{"compound": "interstitial H in amorphous In-Mg-Zn-O with an In:Mg:Zn atomic ratio of 3:1:2", "system": "charge -1, with H bonded to In at 1.77 Å, Zn at 2.05 Å, In at 2.38 Å, and 2.36 Å from the nearest O", "method": "r²SCAN", "remark": "a learned potential made the glass; this method's wavenumbers just missed their lab check", "harmonic ν_max of H [cm^-1]": 1644, "QB(H) [e]": -0.44}
{"compound": "H_i defect in amorphous In-Sn oxide, cation ratio In:Sn = 9:1", "system": "charge: -1, H–In bonds: 1.82 Å and 1.91 Å, nearest O to H: 2.66 Å", "method": "r²SCAN", "remark": "a learned potential made the glass; this method's wavenumbers just missed their lab check", "harmonic ν_max of H [cm^-1]": 1709, "QB(H) [e]": -0.44}
{"compound": "single H trapped at an O vacancy in amorphous In–Al–O with an In:Al cation ratio of 2:1", "system": "charge: -1, H–In bonds: 1.83 Å and 2.30 Å, nearest O to H: 2.57 Å", "method": "r²SCAN", "remark": "a learned potential made the glass; this method's wavenumbers just missed their lab check", "harmonic ν_max of H [cm^-1]": 1465, "QB(H) [e]": -0.48}
{"compound": "interstitial H in amorphous In-Hf oxide (In:Hf = 5:1)", "system": "charge -1, with H bonded to In at 1.82 Å, In at 1.89 Å, and 2.44 Å from the nearest O", "method": "r²SCAN", "remark": "a learned potential made the glass; this method's wavenumbers just missed their lab check", "harmonic ν_max of H [cm^-1]": 1706, "QB(H) [e]": -0.43}